Computed values

Calculations on the gas-phase dissociation RhMe(CO) → RhMe + CO with B2GP-PLYP-D3(BJ)//ωB97X-D3(BJ) (remark: not checked against measurements; a ground state's spin is unsure) yield a bond dissociation energy at 0 K of 2.37 eV.